Formula & Space group & System & Theory & Remark & Result \\
\hline
HfTi4Se10 & P-3m1 & +1.6% biaxial strain in the (0001) plane & PBE+D3(BJ) & - & V/N 21.7 Å³ per atom \\
La$_{3}$YO$_{6}$ & P3m1, #156 & - & DFT (PBE) & - & calculated smallest direct gap 3.972 eV \\
ordered Hf$_{0.25}$Zr$_{0.75}$Si & Pm, #6 & in the unit cell of HfTi$_{3}$Si$_{4}$ & DFT-LDA & - & mean nearest-neighbour distance 2.465 Å; ⟨d⟩ from the Zr site to its 7 NNs 2.628 Å \\
ordered Hf$_{0.25}$Zr$_{0.5}$Ti$_{0.25}$O$_{2}$ & I-4, #82 & (110) biaxial strain, ε = +1% & DFT (PBE) & - & energy difference ΔE with respect to the unstrained lattice 0.448 meV per atom; mean in-plane stress σ$_{∥}$ (positive = tensile) 0.683 GPa \\
wurtzite HgTe & P63mc & +2.4% biaxial strain in the (11-20) plane, other dimensions held & DFT (PBE) & - & mean nearest-neighbour distance 2.920 Å; shortest Hg nearest-neighbour distance 2.920 Å; d$_{max}$ from Hg to its first coordination shell 2.948 Å \\
ordered Cd$_{0.5}$Zn$_{0.5}$S & P3m1, #156 & under uniaxial strain of -3.6% in the [1-100] direction, other dimensions fixed & DFT (PBEsol) & - & calculated smallest direct gap 1.287 eV \\
ordered W$_{0.5}$Mo$_{0.5}$O$_{3}$ & - & nanosheet & DFT (PBE) & doubtful & work function 8.61 eV \\
ordered HfS$_{0.5}$Se$_{1.5}$ & P-3m1, #164 & P-3m1-ordered, unlike-pair fraction 25% & PBE+D3(BJ) & - & isotropic shear modulus μ (Hill approximation) 27.80 GPa; Young's modulus (Voigt–Reuss–Hill average) 67.24 GPa; maximum phonon frequency at Γ (simulation cell) 308.9 cm-1; ΔE vs. P3m1 order 0.015 meV per atom; Poisson's ratio from the Hill-averaged bulk and shear moduli 0.209 \\
ZrSe$_{2}$ & - & nanosheet & HSE06@PBE & - & calculated bandgap 1.37 eV \\
Re$_{3}$Fe$_{3}$Pt$_{2}$ & Amm2, #38 & - & PET-OMat-S (machine-learned potential) & without LO-TO splitting & highest Γ-point phonon frequency 222 cm-1 \\
GaS & R3m & - & MS2 & - & orientationally averaged effective hole mass (harmonic average) 0.434 m_0 \\
ordered Ta$_{0.5}$Nb$_{0.5}$P & Pmm2, #25 & - & r2SCAN meta-GGA & - & V/N 15.8 Å³ per atom \\